First-principles data

With HSE06 hybrid DFT, we obtain for near-interfacial H_i defect in an a-HfO2/a-InGa3Zn2O8 stack (host a-InGa3Zn2O8, depth from interface 2: 3.3 Å, bonded neighbors: 1 O at q = +1, 1 O at q = -1) (remark: one site in one model; one charge is only metastable; the glass itself may hold the carrier; includes a wider rearrangement of the stack; the H stays a proton, with its electrons on the stack's own atoms; not converged with the cell's size; a charge may be bound only by the small cell; this method missed its lab check; includes rebonding) a vertical transition level relative to the a-InGa3Zn2O8 valence band maximum, q = -1 → 0 of 1.74 eV, an ionic relaxation energy in charge state 0 after a vertical transition from charge state -1 of 1.31 eV and a configuration coordinate displacement ΔQ for the 0/-1 transition of 6.4 amu^½ Å.